Calculated properties

compound; space group; theory; shortest bond length from Cd to its first coordination sphere [Å]; maximum first-shell Cd–neighbour separation r_max [Å]
Cd3Sn2Se2Te3; C2/m, monoclinic; DFT (r2SCAN); 2.838; 3.100
AgCdGaTe2Se; Cc; hybrid DFT (HSE06); 2.678; 2.882